rev-vdW-DF2//r2SCAN+rVV10 gives the reaction O-H* + Ru(EtCp)2 → O-Ru(EtCp)* + EtCpH (Ru(EtCp)2 = bis(ethylcyclopentadienyl)ruthenium) at a full inhibitor layer of butylphosphonic acid (bound by BuPO3H2 + OH* → PC4H10O3* + H2O; 3.4 per nm²) on amorphous SiO2 with 4.1×10¹⁴ OH/cm² (simulation cell cross-section 1.45 nm²) (remark: not checked against measurements; from a constrained structure, not a true saddle; one patch of a glass that a learned potential made; the slab has a lower form) a transition-state energy relative to the separated reactants of 7.07 eV and an activation energy from the adsorbed state of 7.89 eV.